When a V_O filled by one H in amorphous In-Sn-O, In:Sn = 9:1 (mean over sites, Fermi level at the conduction band minimum, against ½O2 and ½H2) is calculated with DD-PBE0 (remark: a learned potential made the glass; not checked against measurements; some of its traps are shallow in r2SCAN, and may ionise in a larger cell; at some sites another trap is over 1 eV lower), the formation energy at charge -1 is 5.27 eV.